DFT results

PBEsol on HSE06 geometries predicts that the (Cl(C)–As(Si)) defect complex in 4H-CSi (4H polytype, charge +1, spin 1/2, on the hexagonal site of C and the hexagonal site of Si, about Cs symmetry, nucleus: Si with 3 C at 1.83 Å and 1 Cl at 2.45 Å, with the most spin) (remark: the isotropic part lacks core polarization) has an isotropic hyperfine interaction with the ²⁹Si nucleus of -72.9 MHz and a ²⁹Si dipolar hyperfine coupling T (A∥ = a_iso + 2T) of -34.7 MHz.